First-principles data

VW2HfO8 (space group No. 115), in the HfTi2VO8 lattice by r2SCAN => mean distance to the nearest neighbour 1.946 Å, mean distance from the W site to its 6 nearest neighbours 1.971 Å
ReSTe (space group No. 216) by PET-OMat-S (machine-learned potential) => longitudinal speed of sound in a polycrystal 3.827 km/s, transverse speed of sound in a polycrystal 2.197 km/s, elastic Debye temperature 260.2 K
WNbS2Se2, two-dimensional crystal by LDA+SOC => density of states within about 0.2 eV of the Fermi level 0.510 states/eV per atom
GeSSe (space group P3m1), -2.4% biaxial strain in the (0001) plane by SevenNet-l3i5+D3(BJ) (machine-learned potential) (remark: without LO-TO splitting) => highest zone-center phonon frequency 337 cm⁻¹
C15 Pt2Ca (space group No. 227) by PBE => density of states within about 0.2 eV of the Fermi level 0.702 states/eV per atom
BNbO4 (space group No. 65) by PBE => hole mass (harmonic mean over directions) 0.539 m_e
BiLiCl6 (space group No. 148) by HSE06+D3(BJ) => computed smallest direct gap 1.782 eV
HfVO4 (space group R-3m) by WC => density of states within about 0.2 eV of the Fermi level 0.482 states/eV per atom, spin polarisation near the Fermi level 100 %, largest spin moment on one atom 1.083 μB